First-principles data

The reaction Ga(CH3)2* + H* → GaCH3* + CH4(g) (elimination from an adsorbed fragment; the group's CH3 leaves with the other site's H, and its Ga atom bonds to that site) at neighbouring atoms of two dimers in one row (Si-Ga(CH3)2 and Si-H) on Si(001) 2x1 (rest of the surface covered with H) (2.36 nm² cell) was studied in r²SCAN+rVV10 (remark: its k-points omit Γ, so the gap may be too wide), where its vacuum-referenced highest occupied level of the unreacted slab equals -5.24 eV, its lowest unoccupied energy level of the starting slab with respect to vacuum equals -3.26 eV and its vacuum-aligned highest occupied eigenvalue of the slab in the final state without any gas-phase product equals -5.24 eV. Within r²SCAN+rVV10, the reaction O-H* + O-W(NtBu)2(NMe2)* → (O)2W(NtBu)2* + HNMe2 (later ligand exchange; following O-H* + W(NtBu)2(NMe2)2 → O-W(NtBu)2(NMe2)* + HNMe2; the grafted W is bonded to one O and two OH of the surface) on α-Al2O3(0001) bearing 15.3 bridging OH per nm² (hydroxylated) (1.37 nm² cell) is found to have a vacuum-referenced highest occupied level of the unreacted slab of -4.46 eV, a lowest unoccupied energy level of the starting slab with respect to vacuum of -0.90 eV and a change in outward dipole moment per cell from the initial surface to the transition state of 0.20 e Å.